DFT results

| Formula | Symmetry | System | Method | Remark | Result | experiment |
|---|---|---|---|---|---|---|
| Al₃As₂Sb | Pmn2₁, no. 31 | zinc at the aluminum position (next to 4 As), doped with 8.33% zinc | optB88-vdW | - | calculated largest gap near EF 0.872 eV; calculated highest occupied to lowest unoccupied eigenvalue gap 0.000 eV | - |
| CaYCuTe₃ (calcium yttrium copper telluride) | Cmcm, no. 63 | magnesium at the copper position, substituted fraction x = 1/6 | r²SCAN+SOC | - | calculated largest gap near EF 0.728 eV; calculated highest occupied to lowest unoccupied eigenvalue gap 0.000 eV | - |
| CsNaC₂ (cesium sodium carbide) | Pbcm, no. 57 | neutral sodium vacancy, 32-atom simulation cell | LDA | - | calculated largest gap near EF 3.364 eV; calculated highest occupied to lowest unoccupied eigenvalue gap 0.000 eV | - |
| LaTlSeTe | R3m | S substituting for Te, 25% S | M06-HF | - | calculated largest gap near EF 6.506 eV; calculated highest occupied to lowest unoccupied eigenvalue gap 6.506 eV | - |
| NaLiSn₂Br₆ (sodium lithium tin bromide) | R3, no. 146 | - | GW (G₀W₀@r²SCAN) | - | calculated largest gap near EF 3.569 eV; calculated highest occupied to lowest unoccupied eigenvalue gap 3.569 eV | - |
| θ-Al2O3 | C2/m | As substituting for O (site 1 of 3), 1 in 36 | HSE06 | - | calculated largest gap near EF 2.610 eV; calculated highest occupied to lowest unoccupied eigenvalue gap 1.498 eV; total spin moment ms of the cell 1 μ_B; highest spin moment of any atom 0.343 μ_B | undoped Al2O3 (θ, C2/m): band gap = 7.4 eV |
| BaWO₄ (barium tungsten oxide) | C2/c, no. 15 | nickel at the tungsten position, substituted fraction x = 1/4 | HSEsol | - | calculated largest gap near EF 1.724 eV; calculated highest occupied to lowest unoccupied eigenvalue gap 1.724 eV; total spin moment ms of the cell 4 μ_B; highest spin moment of any atom 1.101 μ_B | - |
| Sr₃CoPtO₆ (strontium cobalt platinum oxide) | R3̄c, no. 167 | aluminum at the platinum position, substituted fraction x = 1/4 | PBEsol | doubtful: the run may have ended in a false, metastable or unconverged electronic or spin state | calculated largest gap near EF 1.117 eV; calculated highest occupied to lowest unoccupied eigenvalue gap 0.000 eV | - |
| SbS₂ | C2/m, no. 12 | tin at the antimony position (site 2 of 2), substituted fraction x = 1/12 | r²SCAN+D3(BJ)-ATM | - | calculated largest gap near EF 1.132 eV; calculated highest occupied to lowest unoccupied eigenvalue gap 0.000 eV | - |
| AgBiSnS₄ (silver bismuth tin sulfide) | Imma, no. 74 | gallium at the tin position, substituted fraction x = 1/4 | HSE06 | - | calculated largest gap near EF 0.721 eV; calculated highest occupied to lowest unoccupied eigenvalue gap 0.000 eV | - |
| HgGaAlS₃Se | P1, no. 1 | thallium at the mercury position, substituted fraction x = 1/5 | r2SCAN | - | calculated largest gap near EF 1.094 eV; calculated highest occupied to lowest unoccupied eigenvalue gap 0.078 eV | - |
| GaAl5P3As3 | Pmm2 | - | HSE06 | - | calculated largest gap near EF 2.022 eV; calculated highest occupied to lowest unoccupied eigenvalue gap 2.022 eV | - |
| LiScRhSb (lithium scandium rhodium antimonide) | F4̄3m, no. 216 | ruthenium at the rhodium position, substituted fraction x = 1/8 | HSE06 | - | calculated largest gap near EF 1.188 eV; calculated highest occupied to lowest unoccupied eigenvalue gap 0.000 eV | - |
| In3Zn2Ga10P15 | P1 | close pair | r2SCAN | - | calculated largest gap near EF 1.835 eV; calculated highest occupied to lowest unoccupied eigenvalue gap 0.000 eV | - |
| AgNCO | P2₁/m, no. 11 | tin at the nitrogen position, substituted fraction x = 1/8 | HSE06+D3(BJ) | - | calculated largest gap near EF 1.235 eV; calculated highest occupied to lowest unoccupied eigenvalue gap 1.210 eV; total spin moment ms of the cell 1 μ_B; highest spin moment of any atom 0.266 μ_B | - |
| ZrTiSn₂Se₈ (zirconium titanium tin selenide) | P3m1, no. 156 | - | r²SCAN0+SOC | - | calculated largest gap near EF 1.491 eV; calculated highest occupied to lowest unoccupied eigenvalue gap 1.491 eV | - |
| AgCu₂PS₄ | Pmn2₁, no. 31 | antimony at the sulfur position (site 1 of 3), substituted fraction x = 1/16 | B1WC | doubtful: the moment doesn't fit the electron count, so bands are partly filled on this k-mesh | calculated largest gap near EF 0.840 eV; calculated highest occupied to lowest unoccupied eigenvalue gap 0.000 eV; total spin moment ms of the cell 0.741 μ_B; highest spin moment of any atom 0.248 μ_B | - |
| SnGeSe₂ | Pmn2₁, no. 31 | aluminum at the tin position, doped with 12.5% aluminum | r²SCAN+rVV10 | - | calculated largest gap near EF 0.436 eV; calculated highest occupied to lowest unoccupied eigenvalue gap 0.000 eV | - |
| MgCd₇SSe₇ | P3m1, no. 156 | - | HSE06 | - | calculated largest gap near EF 1.671 eV; calculated highest occupied to lowest unoccupied eigenvalue gap 1.671 eV | - |
| At | - | substitutional selenium atom in a sheet, substituted fraction x = 1/32 | r2SCAN | - | calculated largest gap near EF 0.735 eV; calculated highest occupied to lowest unoccupied eigenvalue gap 0.183 eV | - |
| Fr₃IrF₆ (francium iridium fluoride) | Fm3̄m, no. 225 | neutral fluorine vacancy, 30-atom simulation cell | HSE06 | doubtful | calculated largest gap near EF 2.295 eV | - |
| ilmenite-type NiTiO₃ | - | molybdenum at the titanium position, doped with 7.14% molybdenum | HSE06 | not the ground state; doubtful | calculated largest gap near EF 1.817 eV; calculated highest occupied to lowest unoccupied eigenvalue gap 1.747 eV; total spin moment ms of the cell 26 μ_B; highest spin moment of any atom 1.714 μ_B | - |
| KMg4Bi3 | P4/mmm | - | DD-r²SCANH | - | calculated largest gap near EF 1.070 eV; calculated highest occupied to lowest unoccupied eigenvalue gap 1.070 eV | - |
| chalcopyrite AgGaS₂ | I4̄2d, no. 122 | copper at the gallium position, substituted fraction x = 1/8 | HISS | - | calculated largest gap near EF 2.000 eV; calculated highest occupied to lowest unoccupied eigenvalue gap 0.000 eV; total spin moment ms of the cell 2 μ_B; highest spin moment of any atom 0.474 μ_B | undoped AgGaS2 (I-42d): band gap = 2.67 eV |